Calculations on scheelite-type yttrium orthovanadate with DFT (PBEsol) (remark: doubtful) yield an electron effective mass of 2.96 mₑ.
With HSE06@PBE, we obtain for Ge1 Mg1 N1 P1 (#156) (+2% uniaxial strain along [11-20], other dimensions held) a computed smallest direct gap of 2.718 eV.